First-principles data

crystal  symmetry  system  functional  remark  result
HfMoN$_{2}$  Pmm2  lattice parameters set to WMoN$_{2}$ values  PBEsol  -  average nearest-neighbor distance 2.158 Å; Hf-site bond length averaged over the 6 nearest neighbours 2.195 Å
ZrTi3Te4P2  -  sheet, +1.5% biaxial strain in its plane  PBEsol  -  average nearest-neighbor distance 2.609 Å; thickness between the outermost atoms 6.339 Å; shortest Ti nearest-neighbour distance 2.455 Å; first-shell Ti bond distance (max.) 2.813 Å
Ga$_{4}$GeTe$_{7}$  P$\bar{3}$m1  uniaxial strain ∥ [1$\bar{1}$00]: -3%, transverse dimensions constant  rev-vdW-DF2  -  average nearest-neighbor distance 2.783 Å; shortest Ga nearest-neighbour distance 2.722 Å; first-shell Ga bond distance (max.) 3.047 Å
Sc2GaN3  P-3m1  -2.25% biaxial strain in the (0001) plane, other dimensions held  PBE  -  average nearest-neighbor distance 2.175 Å; shortest Sc nearest-neighbour distance 2.199 Å; first-shell Sc bond distance (max.) 2.216 Å
CoMnO$_{6}$Y$_{2}$  P$\bar{6}$m2  biaxially strained by +2% in the (11$\bar{2}$0) plane, cell otherwise fixed  PBEsol  not the ground state  average nearest-neighbor distance 1.981 Å; shortest O nearest-neighbour distance 1.863 Å; first-shell O bond distance (max.) 2.047 Å
δ′-dititanium nitride  I4$_{1}$/amd  biaxially strained by +3% in the (001) plane, cell otherwise fixed  PBE  -  average nearest-neighbor distance 2.046 Å; shortest N nearest-neighbour distance 2.046 Å; first-shell N bond distance (max.) 2.143 Å
Cu$_{2}$S$_{4}$ZnZr  I$\bar{4}$2m  uniaxial strain ∥ [001]: -2.25%, transverse dimensions constant  PBEsol  -  average nearest-neighbor distance 2.288 Å; shortest S nearest-neighbour distance 2.264 Å; first-shell S bond distance (max.) 2.416 Å
AlGaN2  P3m1  on the lattice of AlInN2  PBE  -  average nearest-neighbor distance 2.032 Å; Ga-site bond length averaged over the 4 nearest neighbours 2.073 Å